DFT results

Q: What does harmonic transition-state theory on r2SCAN+rVV10//rev-vdW-DF2 give for Si2Cl6* dissociation into SiCl2SiCl3* and Cl* on Si-terminated C54 TiSi2(111) with 8.8 Si adatoms per nm² (1.36 nm² cell) (remark: the same calculation in rev-vdW-DF2 missed its lab check on clean surfaces' barriers; DFT didn't follow the whole path)?
A: The log10(k1/s⁻¹), forward step, T = 200 °C is 6.3, the log10(k1/s⁻¹), forward step, T = 300 °C is 7.3, the log10(k1/s⁻¹), forward step, T = 400 °C is 8.0, the log10 of the reverse reaction rate per site in s⁻¹ at unit coverages and 300 °C is 0.7 and the log10 of the reactive sticking probability at 300 °C is -5.5.

Q: What does harmonic transition-state theory on RPBE//rev-vdW-DF2 give for Mo(NH2)(CO)4* → Mo(NH)(CO)4* + H* on the Mo/N-terminated β-Mo2N(001) surface (remark: a ligand is bound by another atom than usual; the barrier may be far too high, as the path may not begin at the reactant's lowest pose)?
A: The log10(k1/s⁻¹), forward step, T = 200 °C is -3.3, the log10(k1/s⁻¹), forward step, T = 300 °C is -0.4 and the log10(k1/s⁻¹), forward step, T = 400 °C is 1.7.